Calculated properties

Calculations on yttrium-site beryllium in Y<sub>3</sub>Al<sub>5</sub>O<sub>12</sub> garnet with DD-RSH-CAM (remark: this charge state isn't settled) yield a nearest-neighbor Be-O distance (charge state +3) of 1.58 Å, an off-center displacement of Be (charge state +3) of 0.97 Å, a nearest-neighbor Be-O distance (charge state +1) of 1.56 Å, an off-center displacement of Be (charge state +1) of 1.39 Å, a nearest-neighbor Be-O distance (charge state 0) of 1.56 Å and an off-center displacement of Be (charge state 0) of 1.39 Å.